Simulation summary

Crystal & Space group & Functional & Result \\
\hline
Ag1 Al4 La2 Zn3 & P$\bar{4}$m2, no. 115 & DFT (r2SCAN) & mean Bader charge on lanthanum atoms 1.43 e; mean Bader charge on silver atoms -1.47 e; mean Bader charge on zinc atoms -1.32 e; mean Bader charge on aluminum atoms 0.65 e \\
Ba1 Ni1 Sn1 & P2$_{1}$/c, no. 14 & DFT (r2SCAN) & N(E$_{F}$) with SOC 0.33 per eV per atom \\
Ba1 Br1 Sb1 & P2$_{1}$/m, no. 11 & r2SCAN+rVV10 & shortest Sb–Sb bond length 2.93 Å; nearest-neighbour Ba–Br distance 3.34 Å \\
Rb3KNp2Se6 & C2/m & r2SCAN+rVV10 & magnitude of the Np spin magnetic moment with spin-orbit coupling 2.82 Bohr magnetons \\